Calculated properties

Compound; Symmetry; Case; Method; Remark; Surface energy [J/m2]
(110)-oriented tetragonal CoPtCuAl5 surface; P4mm; d_slab = 10.0 Å; DFT (r2SCAN); -; 1.45
HfTaNiSi2; C2/m; (010) surface, 3.8 Å film; r²SCAN+rVV10; doubtful: it includes the strain energy of another functional's geometry; 2.69
(100)-oriented orthorhombic AlGa2N3 surface; Cmc21; d_slab = 4.7 Å; MACE-MPA-0 (machine-learned potential); -; 1.68
TiNbMo2; Fm-3m; (110) surface, 8.9 Å film; DFT (r2SCAN); -; 2.43
(11-20)-oriented rhombohedral Al3B2As5 surface; R3m; d_slab = 7.5 Å; DFT (r2SCAN); -; 0.64
(110)-oriented monoclinic Pt2Pd2Sn surface; C2/m; d_slab = 10.2 Å; r²SCAN+SOC; doubtful: it includes the strain energy of another functional's geometry; 1.75
(110)-oriented tetragonal RuPt4Pd surface; P4/mmm; d_slab = 3.9 Å; DFT (r2SCAN); -; 2.19
Ti2ZnAl3; P63/mmc; (10-10) surface, 4.4 Å film; PET-OMAD-S (machine-learned potential); -; 1.72